Calculated properties

HSE12 predicts that intermetallic Zr3CoNi2Al3 (10-10) (space group P-62m) (17.6 Å film) (remark: doubtful: it includes the strain energy of another functional's geometry) has a surface formation energy of 2.21 J m-2.